Q: What does HSE06 on r2SCAN geometries give for an O atom (neighbours In at 2.07 Å (which has 4 O), In at 2.16 Å (5 O), In at 2.18 Å (6 O); 3.63 Å from the defect) at an O vacancy holding two H (charge 0; as two H on metals; the missing O was bonded to 2 Ga and 2 Zn; nearest metals Ga at 1.8 Å, Zn at 2.1 Å, Ga at 2.7 Å, Zn at 2.7 Å and Zn at 3.6 Å) in amorphous InGaZnO4 of low density (5.24 g/cm³) (remark: such values missed their lab check; a learned potential made the glass; includes a lasting rearrangement of the glass)?
A: The oxygen-17 quadrupolar coupling C_Q is 4.96 MHz and the η$_Q$ is 0.25.